{"compound": "Al + Au system (two neutral atoms in free space)", "system": "ΔE = E_pair − ΣE_atom, lowest electronic state identified", "method": "scalar-relativistic PBE0", "remark": "not checked against measurements", "V(r = 2 Å) [eV]": -2.293}
{"compound": "an isolated pair of neutral Cl atoms", "system": "lowest electronic state found, relative to the separate atoms", "method": "scalar-relativistic CCSD(T)", "remark": "not checked against measurements; less sure, as one determinant describes the pair poorly", "V(r = 0.15 Å) [eV]": 10259.6, "V(r = 0.2 Å) [eV]": 5892.9, "V(r = 0.25 Å) [eV]": 3727.8, "V(r = 0.3 Å) [eV]": 2566.7}
{"compound": "Rh + Pt system (two neutral atoms in free space)", "system": "ΔE = E_pair − ΣE_atom, lowest electronic state identified", "method": "scalar-relativistic r2SCAN", "remark": "not checked against measurements", "V(r = 0.9 Å) [eV]": 419.6, "V(r = 1 Å) [eV]": 253.1}
{"compound": "Mg + Cd system (two neutral atoms in free space)", "system": "ΔE = E_pair − ΣE_atom, lowest electronic state identified", "method": "scalar-relativistic CCSD(T)", "remark": "not checked against measurements", "V(r = 1.8 Å) [eV]": 5.747, "V(r = 2 Å) [eV]": 3.163, "V(r = 2.2 Å) [eV]": 1.734, "V(r = 2.4 Å) [eV]": 0.937, "V(r = 2.6 Å) [eV]": 0.495, "V(r = 2.8 Å) [eV]": 0.253}
{"compound": "O + Pd system (two neutral atoms in free space)", "system": "ΔE = E_pair − ΣE_atom, lowest electronic state identified", "method": "scalar-relativistic r2SCAN", "remark": "not checked against measurements", "V(r = 1.1 Å) [eV]": 23.93, "V(r = 1.2 Å) [eV]": 12.42, "V(r = 1.3 Å) [eV]": 5.396, "V(r = 1.4 Å) [eV]": 1.214, "V(r = 1.5 Å) [eV]": -1.168, "V(r = 1.6 Å) [eV]": -2.428}
{"compound": "Ar + Rh system (two neutral atoms in free space)", "system": "ΔE = E_pair − ΣE_atom, lowest electronic state identified", "method": "scalar-relativistic MP2", "remark": "not checked against measurements", "V(r = 2.2 Å) [eV]": -0.100, "V(r = 2.6 Å) [eV]": 0.219, "V(r = 2.8 Å) [eV]": 0.114, "V(r = 3 Å) [eV]": 0.053}
{"compound": "Se + Mo system (two neutral atoms in free space)", "system": "ΔE = E_pair − ΣE_atom, lowest electronic state identified", "method": "scalar-relativistic CCSD(T)", "remark": "not checked against measurements", "V(r = 1 Å) [eV]": 170.6, "V(r = 1.1 Å) [eV]": 110.4, "V(r = 1.3 Å) [eV]": 45.77, "V(r = 1.4 Å) [eV]": 28.34, "V(r = 1.5 Å) [eV]": 16.66, "V(r = 1.6 Å) [eV]": 9.031}
{"compound": "an isolated pair of neutral S and Y atoms", "system": "lowest electronic state found, relative to the separate atoms", "method": "scalar-relativistic Hartree-Fock", "remark": "not checked against measurements", "V(r = 1.8 Å) [eV]": 1.439, "V(r = 2 Å) [eV]": -2.157}